DFT results

r²SCAN ΔSCF on r²SCAN+rVV10 geometries run on a-Ta2O5 with OH coverage of 4.7 nm⁻², surface O atom (bonded to 2 Ta, and to Hf of the adsorbate; 1.7 Å below the adsorbate-free surface's top heavy atom) beside the adsorbed product of the step O-Hf(NEtMe)3* + H2O → O-Hf(NEtMe)2(OH)* + HNEtMe (earlier: Hf(NEtMe)4 binds at O-H and loses NEtMe as HNEtMe), coverage 0.79 per nm² (remark: its lab check passed, but had no case like this; one small patch, and a learned potential made the glass; the surface is metastable, as it has a lower form; the product may have lower forms) finished: O 1s binding energy (referenced to the vacuum level of the adsorbate-free surface, calibrated to one measured line) = 535.13 eV, O 1s CLS relative to the substrate component = -0.11 eV, O 1s core-level shift excluding final-state screening, relative to the same line of the substrate = -0.23 eV, O 1s XPS shift due to final-state effects, measured from the substrate's own peak = 0.12 eV
HSE06 ΔSCF on r²SCAN+rVV10 geometries run on bare hexagonal La2O3(0001) surface, O atom (bonded to C, and to La of the surface; accepting an H bond from O) of intact adsorbed hexafluoroacetylacetone (enol), coverage 0.83 per nm² (remark: its lab check passed, but had no case like this; a little less sure, as it converged slowly) finished: O 1s binding energy (referenced to the vacuum level of the adsorbate-free surface, calibrated to one measured line) = 535.89 eV